Simulation summary

Within r2SCAN, a neutral Ta-on-Ti antisite (Ta$_{Ti}$) in Sr$_3$TaTi$_2$O$_9$ in P$\bar{3}$m1, #164 (45 atoms/cell) is found to have a mean radial displacement of the defect's first coordination shell (positive outward) of 0.003 Å and a greatest distance moved by any host atom of 0.070 Å.
A neutral Fe-on-Co antisite (Fe$_{Co}$) in BaFeCoP$_2$ in I$\bar{4}$m2, #119 (25 atoms/cell) was studied in r2SCAN, where its mean radial displacement of the defect's first coordination shell (positive outward) equals -0.019 Å and its greatest distance moved by any host atom equals 0.020 Å.
Within r2SCAN, a neutral Ru vacancy in Nb5Ru in P4/mmm (24-atom cell) is found to have a mean radial displacement of the defect's first coordination shell (positive outward) of -0.038 Å and a greatest distance moved by any host atom of 0.040 Å.
A neutral Zr-site vacancy (V$_{Zr}$) (3-fold site) in Zr$_4$CuN$_2$ in P2$_1$/m, #11 (28 atoms/cell) was studied in r2SCAN, where its mean radial displacement of the defect's first coordination shell (positive outward) equals 0.116 Å and its greatest distance moved by any host atom equals 0.153 Å.
A neutral S vacancy (next to 3 Cd and 1 Hg) in Cd3Hg2ZnS6 in P3m1 (48-atom cell) was studied in r2SCAN, where its mean radial displacement of the defect's first coordination shell (positive outward) equals -0.290 Å and its greatest distance moved by any host atom equals 1.413 Å.
A neutral Si-site vacancy (V$_{Si}$) (site 3 of 4) in Sn$_2$Si$_4$C$_3$Ge$_3$ in Pm, #6 (24 atoms/cell) was studied in r2SCAN, where its mean radial displacement of the defect's first coordination shell (positive outward) equals -0.002 Å and its greatest distance moved by any host atom equals 2.179 Å.
A neutral Pd vacancy in Y5PdCu4 in P4/mmm (40-atom cell) was studied in r2SCAN, where its mean radial displacement of the defect's first coordination shell (positive outward) equals -0.014 Å and its greatest distance moved by any host atom equals 0.069 Å.
A neutral Fe-on-Nb antisite (Fe$_{Nb}$) in NbFeIr$_2$ in P4/mmm, #123 (32 atoms/cell) was studied in r2SCAN, where its mean radial displacement of the defect's first coordination shell (positive outward) equals -0.023 Å and its greatest distance moved by any host atom equals 0.040 Å.
Within r2SCAN+rVV10, a neutral S-site vacancy (v$_{S}$) (next to 2 Mo and 1 V) in Mo$_3$VS$_4$Te$_4$ in Imm2, #44 (24 atoms/cell) is found to have a mean radial displacement of the defect's first coordination shell (positive outward) of 0.175 Å and a greatest distance moved by any host atom of 0.524 Å.
Within r2SCAN, a neutral Hf-on-Al antisite (site 2 of 4) in Sc3HfAl8 in Cm (36-atom cell) is found to have a mean radial displacement of the defect's first coordination shell (positive outward) of 0.038 Å and a greatest distance moved by any host atom of 0.053 Å.
A neutral Ag-on-W antisite (Ag$_{W}$) (4-fold site) in YAgW$_2$O$_8$ in C2/m, #12 (24 atoms/cell) was studied in r2SCAN, where its mean radial displacement of the defect's first coordination shell (positive outward) equals 0.089 Å and its greatest distance moved by any host atom equals 0.586 Å.
Within r2SCAN, a neutral La-site vacancy (V$_{La}$) in B1 lanthanum monoantimonide (32 atoms/cell) is found to have a mean radial displacement of the defect's first coordination shell (positive outward) of 0.046 Å and a greatest distance moved by any host atom of 0.046 Å.
Within r2SCAN, a neutral Ni-site vacancy (V$_{Ni}$) (12-fold site) in Ni$_2$Ge (dinickel germanide) in P$\bar{6}$2m, #189 (27 atoms/cell) is found to have a mean radial displacement of the defect's first coordination shell (positive outward) of -0.042 Å and a greatest distance moved by any host atom of 0.117 Å.
Within r2SCAN, a neutral As-on-Ga antisite (As$_{Ga}$) in GaAl$_3$As$_3$Sb in Pmm2, #25 (32 atoms/cell) is found to have a mean radial displacement of the defect's first coordination shell (positive outward) of 0.137 Å and a greatest distance moved by any host atom of 0.178 Å.
A neutral Hf-on-Ta antisite (Hf$_{Ta}$) (site 2 of 5) in HfTa$_7$C$_8$ in P2/m, #10 (32 atoms/cell) was studied in r2SCAN, where its mean radial displacement of the defect's first coordination shell (positive outward) equals 0.030 Å and its greatest distance moved by any host atom equals 0.030 Å.
Within r2SCAN, a neutral P-site vacancy (V$_{P}$) (site 2 of 2) in In$_8$N$_3$P$_2$As$_3$ in Pm, #6 (32 atoms/cell) is found to have a mean radial displacement of the defect's first coordination shell (positive outward) of -0.058 Å and a greatest distance moved by any host atom of 0.672 Å.
A neutral C-site vacancy (V$_{C}$) (next to 4 Nb and 2 Ti) in TiNb$_4$TaC$_6$ in P1, #1 (36 atoms/cell) was studied in r2SCAN, where its mean radial displacement of the defect's first coordination shell (positive outward) equals 0.132 Å and its greatest distance moved by any host atom equals 0.150 Å.
Within PBEsol, a neutral Sb-on-Tl antisite (site 1 of 2) in TlSbSe2 in P1 (32-atom cell) is found to have a mean radial displacement of the defect's first coordination shell (positive outward) of -0.089 Å and a greatest distance moved by any host atom of 0.218 Å.
Within r2SCAN, a neutral Se vacancy in Y8CSe3S4 in R-3m (32-atom cell) is found to have a mean radial displacement of the defect's first coordination shell (positive outward) of -0.056 Å and a greatest distance moved by any host atom of 0.071 Å.
Within r2SCAN, a neutral K-site vacancy (V$_{K}$) (next to 4 K and 6 Tl) in KTl in Cmce, #64 (24 atoms/cell) is found to have a mean radial displacement of the defect's first coordination shell (positive outward) of -0.128 Å and a greatest distance moved by any host atom of 0.562 Å.
Within r2SCAN, a neutral Co-on-Ni antisite (Co$_{Ni}$) (next to 4 Co and 8 Ni) in CoNi$_6$Cu in P4/mmm, #123 (32 atoms/cell) is found to have a mean radial displacement of the defect's first coordination shell (positive outward) of -0.002 Å and a greatest distance moved by any host atom of 0.016 Å.
Within r2SCAN+rVV10, a neutral Se-on-Mn antisite (Se$_{Mn}$) in LiZrMn$_2$Se$_6$ in P$\bar{3}$m1, #164 (30 atoms/cell) is found to have a mean radial displacement of the defect's first coordination shell (positive outward) of 0.091 Å and a greatest distance moved by any host atom of 0.105 Å.
Within PBEsol, a neutral Pt-site vacancy (V$_{Pt}$) in Co$_2$PtNi$_3$ in Amm2, #38 (36 atoms/cell) is found to have a mean radial displacement of the defect's first coordination shell (positive outward) of -0.061 Å and a greatest distance moved by any host atom of 0.100 Å.
Within HSE06, a neutral Te-site vacancy (V$_{Te}$) (site 1 of 6) in Cd$_5$HgTe$_6$ in P1, #1 (24 atoms/cell) is found to have a mean radial displacement of the defect's first coordination shell (positive outward) of -0.092 Å and a greatest distance moved by any host atom of 1.160 Å.
A neutral O vacancy (site 5 of 6) in LiZnBO3 in P-1 (48-atom cell) was studied in r2SCAN, where its mean radial displacement of the defect's first coordination shell (positive outward) equals -0.121 Å and its greatest distance moved by any host atom equals 0.518 Å.
A neutral Mo-site vacancy (V$_{Mo}$) (site 2 of 2) in Mo$_2$Ir$_3$Rh$_3$ in P$\bar{6}$m2, #187 (24 atoms/cell) was studied in r2SCAN, where its mean radial displacement of the defect's first coordination shell (positive outward) equals -0.002 Å and its greatest distance moved by any host atom equals 0.043 Å.
Within HSE06, a neutral O-site vacancy (V$_{O}$) (4-fold site) in Ga$_2$O$_3$ (gallium sesquioxide) in P6$_3$/mmc, #194 (40 atoms/cell) is found to have a mean radial displacement of the defect's first coordination shell (positive outward) of -0.142 Å and a greatest distance moved by any host atom of 0.838 Å.
A neutral Sr-site vacancy (V$_{Sr}$) (16-fold site) in Sr$_5$Al$_5$Sn in P$\bar{6}$m2, #187 (44 atoms/cell) was studied in r2SCAN, where its mean radial displacement of the defect's first coordination shell (positive outward) equals -0.034 Å and its greatest distance moved by any host atom equals 0.311 Å.
A neutral Si vacancy in Ge11Si in Pm (48-atom cell) was studied in r2SCAN, where its mean radial displacement of the defect's first coordination shell (positive outward) equals -0.234 Å and its greatest distance moved by any host atom equals 0.259 Å.
Within r2SCAN, a neutral Cu-on-Pt antisite (Cu$_{Pt}$) in WPt$_4$Cu$_3$ in C2/m, #12 (32 atoms/cell) is found to have a mean radial displacement of the defect's first coordination shell (positive outward) of -0.032 Å and a greatest distance moved by any host atom of 0.057 Å.
A neutral Ni-site vacancy (V$_{Ni}$) in NiZnGa in P4$_2$/mmc, #131 (24 atoms/cell) was studied in r2SCAN, where its mean radial displacement of the defect's first coordination shell (positive outward) equals -0.036 Å and its greatest distance moved by any host atom equals 0.074 Å.
A neutral Cu-on-Pd antisite (next to 2 Bi, 2 Cu and 8 Pd) in Pd6CuBi in P4/mmm (32-atom cell) was studied in r2SCAN, where its mean radial displacement of the defect's first coordination shell (positive outward) equals -0.033 Å and its greatest distance moved by any host atom equals 0.096 Å.